Relaxed structures from a DFT study of Al on Zn's site next to a vacancy of Zn in ZnO (P63mc)

They can include metastable forms, forms that only their symmetry keeps from distorting, and reference structures, such as a clean host or a free molecule. Many lattices were held, and may come from another functional. Learned potentials proposed many of the starting structures, and made any amorphous part.

A supercell with the defect (1 Al, 36 O and 34 Zn atoms, charge -1), relaxed in r2SCAN:
71
Lattice="1.6177 -8.4059 -5.2115 -1.6177 8.4059 -5.2115 9.7063 0 -5.2115" pbc="T T T"
O 8.083 -0.917 -13.647
Zn 9.714 -1.841 -13.001
Zn 8.121 0.944 -13.007
O 4.895 0.902 -11.077
O 8.058 0.957 -11.052
O 6.468 3.719 -11.065
O 8.111 -4.857 -10.98
O 6.525 -1.882 -11.022
O 9.682 -1.923 -11.027
O 8.053 6.557 -11.039
Zn 3.238 1.85 -10.545
Zn 6.435 -3.786 -10.42
Zn 9.712 -3.759 -10.398
Zn 4.871 -0.957 -10.427
Zn 1.614 -0.928 -10.426
Zn 8.114 -0.903 -10.406
Zn 6.45 1.861 -10.394
Zn 4.845 4.664 -10.418
Zn 8.064 4.684 -10.403
O 8.115 -6.545 -8.627
O 1.607 -0.932 -8.458
O -0.006 1.895 -8.452
O 3.243 1.852 -8.532
O 1.609 4.668 -8.464
O 9.693 -3.751 -8.427
O 3.228 -3.711 -8.447
O 6.492 -3.724 -8.445
O 4.855 -0.915 -8.442
O 8.091 -0.91 -8.413
O 6.465 1.876 -8.429
O 4.878 4.659 -8.443
O 8.067 4.682 -8.416
O 4.866 -6.537 -8.21
Zn 6.454 -7.486 -7.873
Zn 4.848 -4.682 -7.866
Zn 1.628 -4.656 -7.832
Zn 8.074 -4.686 -7.817
Zn 6.459 -1.859 -7.81
Zn 9.706 -1.873 -7.809
Zn 3.23 -1.846 -7.828
Zn 1.653 0.96 -7.782
Zn 4.807 0.962 -7.762
Zn 8.076 0.951 -7.801
Zn 0.016 3.747 -7.787
Zn 3.229 3.686 -7.803
Zn 6.465 3.729 -7.8
Zn 1.63 6.525 -7.805
Zn 4.859 6.513 -7.785
O 3.185 -7.486 -5.857
O 1.449 0.834 -5.904
O 5.181 0.902 -5.855
O 3.243 3.887 -5.92
O 1.617 -4.655 -5.85
O 4.855 -4.645 -5.84
O 6.483 -1.879 -5.834
O 3.252 -1.848 -5.845
O 8.004 1.036 -5.763
O -0.029 3.765 -5.814
O 1.608 6.558 -5.833
Zn 1.652 -6.508 -5.2
Zn 3.249 -3.717 -5.221
Zn 1.627 -0.909 -5.212
Zn 4.847 -0.892 -5.217
Zn 8.062 -0.918 -5.198
Al 6.487 1.842 -5.215
Zn 0.042 1.878 -5.212
Zn 1.654 4.638 -5.225
O 1.614 -0.965 -3.228
O 4.877 -0.961 -3.235
O -0.03 1.876 -3.216
Zn 1.637 0.938 -2.678

A supercell with the defect (1 Al, 36 O and 34 Zn atoms, charge -1), relaxed in HSE06:
71
Lattice="1.6177 -8.4059 -5.2115 -1.6177 8.4059 -5.2115 9.7063 0 -5.2115" pbc="T T T"
O 8.083 -0.919 -13.647
Zn 9.714 -1.845 -13.003
Zn 8.121 0.942 -13.013
O 4.894 0.903 -11.073
O 8.057 0.955 -11.057
O 6.467 3.719 -11.068
O 8.113 -4.858 -10.981
O 6.523 -1.882 -11.023
O 9.681 -1.924 -11.028
O 8.05 6.557 -11.04
Zn 3.239 1.85 -10.537
Zn 6.434 -3.788 -10.419
Zn 9.715 -3.759 -10.4
Zn 4.87 -0.957 -10.428
Zn 1.611 -0.929 -10.425
Zn 8.112 -0.905 -10.411
Zn 6.452 1.86 -10.399
Zn 4.846 4.665 -10.42
Zn 8.065 4.683 -10.407
O 8.115 -6.544 -8.63
O 1.607 -0.935 -8.456
O -0.007 1.895 -8.453
O 3.246 1.853 -8.522
O 1.608 4.669 -8.464
O 3.228 -3.713 -8.443
O 6.49 -3.725 -8.443
O 9.694 -3.749 -8.428
O 4.854 -0.916 -8.441
O 8.089 -0.91 -8.415
O 6.468 1.877 -8.432
O 4.882 4.66 -8.443
O 8.069 4.679 -8.419
O 4.864 -6.538 -8.201
Zn 6.451 -7.485 -7.872
Zn 4.847 -4.685 -7.861
Zn 1.628 -4.659 -7.833
Zn 8.075 -4.683 -7.822
Zn 6.459 -1.859 -7.812
Zn 9.705 -1.87 -7.811
Zn 3.23 -1.848 -7.827
Zn 1.651 0.958 -7.782
Zn 4.814 0.961 -7.764
Zn 8.076 0.951 -7.806
Zn 0.015 3.747 -7.791
Zn 3.229 3.691 -7.802
Zn 6.467 3.727 -7.805
Zn 1.627 6.526 -7.805
Zn 4.858 6.513 -7.787
O 1.445 0.834 -5.905
O 5.188 0.903 -5.855
O 3.241 3.895 -5.92
O 3.186 -7.485 -5.849
O 1.619 -4.654 -5.849
O 4.854 -4.645 -5.833
O 6.482 -1.879 -5.834
O 3.252 -1.845 -5.843
O 8.005 1.035 -5.764
O -0.029 3.765 -5.816
O 1.606 6.56 -5.832
Zn 1.651 -6.506 -5.201
Zn 3.25 -3.715 -5.221
Zn 1.626 -0.906 -5.213
Zn 4.849 -0.89 -5.215
Zn 8.06 -0.92 -5.198
Al 6.49 1.842 -5.217
Zn 0.04 1.878 -5.215
Zn 1.653 4.641 -5.224
O 1.612 -0.964 -3.226
O 4.875 -0.96 -3.233
O -0.029 1.874 -3.215
Zn 1.637 0.938 -2.672

A supercell with the defect (1 Al, 36 O and 34 Zn atoms, charge -1), relaxed in PBEsol:
71
Lattice="1.6177 -8.4059 -5.2115 -1.6177 8.4059 -5.2115 9.7063 0 -5.2115" pbc="T T T"
O 8.084 -0.919 -13.649
Zn 9.715 -1.842 -13.001
Zn 8.12 0.942 -13.009
O 4.89 0.905 -11.071
O 8.056 0.956 -11.055
O 6.469 3.719 -11.066
O 8.11 -4.846 -10.985
O 6.523 -1.878 -11.025
O 9.682 -1.924 -11.029
O 8.055 6.556 -11.042
Zn 3.237 1.852 -10.531
Zn 6.433 -3.781 -10.42
Zn 9.715 -3.759 -10.399
Zn 4.87 -0.957 -10.427
Zn 1.612 -0.928 -10.423
Zn 8.115 -0.903 -10.41
Zn 6.451 1.86 -10.396
Zn 4.848 4.665 -10.418
Zn 8.066 4.683 -10.406
O 8.111 -6.546 -8.619
O 1.608 -0.933 -8.457
O -0.007 1.894 -8.452
O 3.242 1.854 -8.521
O 1.608 4.668 -8.463
O 9.694 -3.75 -8.429
O 3.229 -3.713 -8.446
O 6.489 -3.725 -8.446
O 4.853 -0.917 -8.443
O 8.091 -0.912 -8.417
O 6.467 1.877 -8.43
O 4.877 4.66 -8.444
O 8.07 4.682 -8.421
O 4.864 -6.536 -8.216
Zn 6.449 -7.485 -7.866
Zn 4.847 -4.685 -7.858
Zn 1.628 -4.658 -7.833
Zn 8.074 -4.684 -7.819
Zn 6.459 -1.859 -7.812
Zn 9.707 -1.872 -7.811
Zn 3.23 -1.848 -7.824
Zn 8.078 0.95 -7.805
Zn 1.649 0.958 -7.779
Zn 4.811 0.959 -7.767
Zn 0.015 3.746 -7.787
Zn 3.229 3.691 -7.799
Zn 6.467 3.732 -7.804
Zn 1.628 6.524 -7.804
Zn 4.858 6.515 -7.786
O 3.189 -7.484 -5.852
O 1.62 -4.655 -5.852
O 1.445 0.835 -5.903
O 5.174 0.896 -5.863
O 3.242 3.888 -5.916
O 4.855 -4.645 -5.835
O 6.483 -1.88 -5.837
O 3.251 -1.846 -5.842
O 8.015 1.029 -5.769
O -0.026 3.764 -5.814
O 1.606 6.56 -5.833
Zn 1.654 -6.506 -5.2
Zn 3.249 -3.715 -5.219
Zn 1.623 -0.907 -5.212
Zn 4.849 -0.894 -5.215
Zn 8.063 -0.922 -5.199
Al 6.487 1.841 -5.218
Zn 0.037 1.878 -5.213
Zn 1.655 4.643 -5.223
O 1.614 -0.963 -3.229
O 4.875 -0.959 -3.235
O -0.026 1.874 -3.218
Zn 1.639 0.938 -2.67

A supercell with the defect (1 Al, 36 O and 34 Zn atoms, charge -1), relaxed in RPBE:
71
Lattice="1.6177 -8.4059 -5.2115 -1.6177 8.4059 -5.2115 9.7063 0 -5.2115" pbc="T T T"
O 8.076 -0.916 -13.642
Zn 9.714 -1.834 -13.003
Zn 8.114 0.949 -13.005
O 4.895 0.906 -11.104
O 6.462 3.721 -11.055
O 8.114 -4.845 -10.978
O 6.52 -1.901 -11.015
O 9.693 -1.904 -11.024
O 8.076 0.959 -11.044
O 8.049 6.563 -11.03
Zn 3.241 1.843 -10.534
Zn 6.417 -3.81 -10.422
Zn 9.715 -3.749 -10.398
Zn 4.872 -0.951 -10.428
Zn 1.622 -0.93 -10.429
Zn 8.108 -0.907 -10.4
Zn 6.452 1.857 -10.39
Zn 4.832 4.667 -10.419
Zn 8.064 4.685 -10.399
O 8.119 -6.538 -8.621
O 1.606 -0.914 -8.455
O 0.004 1.882 -8.451
O 3.239 1.853 -8.539
O 1.619 4.659 -8.463
O 9.694 -3.751 -8.423
O 3.225 -3.708 -8.449
O 6.488 -3.719 -8.443
O 4.85 -0.893 -8.441
O 8.085 -0.912 -8.406
O 6.453 1.873 -8.421
O 4.861 4.656 -8.438
O 8.064 4.686 -8.41
Zn 6.437 -7.468 -7.9
Zn 4.845 -4.705 -7.891
Zn 1.626 -4.658 -7.832
Zn 8.07 -4.683 -7.81
Zn 6.445 -1.856 -7.807
Zn 9.704 -1.871 -7.804
Zn 3.229 -1.844 -7.832
Zn 8.073 0.953 -7.796
Zn 0.016 3.742 -7.79
Zn 3.226 3.678 -7.776
Zn 6.459 3.733 -7.797
Zn 1.628 6.519 -7.802
Zn 4.853 6.515 -7.783
Zn 1.66 0.967 -7.749
Zn 4.79 0.976 -7.731
O 3.199 -7.49 -5.889
O 4.854 -4.661 -5.866
O 3.246 3.751 -5.873
O 1.618 -4.659 -5.846
O 6.461 -1.868 -5.827
O 3.249 -1.85 -5.846
O 1.571 0.902 -5.849
O 5.124 0.951 -5.817
O 7.993 1.039 -5.759
O -0.03 3.763 -5.814
O 1.617 6.533 -5.824
Zn 1.661 -6.52 -5.206
Zn 3.256 -3.721 -5.226
Zn 1.634 -0.885 -5.215
Zn 4.825 -0.866 -5.212
Zn 8.051 -0.914 -5.197
Zn 0.071 1.873 -5.214
Al 6.477 1.854 -5.21
Zn 1.676 4.608 -5.229
O 1.614 -0.971 -3.227
O 4.871 -0.96 -3.23
O -0.031 1.872 -3.214
O 3.25 1.87 -3.167
Zn 1.66 0.946 -2.711
